Computed values

Pb5HfMn4O15 in Cmm2 by PBE+U => a 5.534 Å, unit-cell edge length b 27.70 Å, c 4.136 Å
orthorhombic Ga$_{2}$AlP$_{3}$ in C222$_{1}$ by MACE-MPA-0 (machine-learned potential) => energy relative to the C222 ordering 0.336 meV/atom
rhombohedral Co$_{2}$Ni$_{2}$Cu in R$\bar{3}$m, (0001) in-plane biaxial strain of +3%, no out-of-plane cell relaxation by GGA-PBEsol => nearest-neighbor distance averaged over all atoms 2.463 Å, shortest Ni–X distance (X in the first shell) 2.447 Å, longest Ni–neighbour distance in the first coordination sphere 2.526 Å
monoclinic GeSi$_{2}$O$_{6}$ in C2, under uniaxial strain of +2.4% in the [001] direction, other dimensions fixed by GGA-PBEsol => nearest-neighbor distance averaged over all atoms 1.640 Å, shortest Si–X distance (X in the first shell) 1.623 Å, longest Si–neighbour distance in the first coordination sphere 1.632 Å
trigonal Pb$_{2}$MgS$_{2}$Se in P3m1 by GGA-PBEsol (remark: without LO-TO splitting) => highest phonon wavenumber at q = 0 (without LO–TO splitting) 269 cm⁻¹
monoclinic AsB$_{3}$O$_{6}$ in C2, +3% [001] uniaxial strain by r²SCAN => calculated lowest direct bandgap 5.185 eV
SnGeO4 in Pmn21, +2.25% shear strain between [001] and [100] by HSE06@PBE => calculated lowest direct bandgap 2.364 eV
tetragonal Sb$_{2}$RuCoO$_{6}$ in P4mm, under 2 GPa pressure by LDA (remark: doubtful: it relaxed to a cell whose proportions differ from the given one's by over 8%) => average volume per atom 11.2 Å3/atom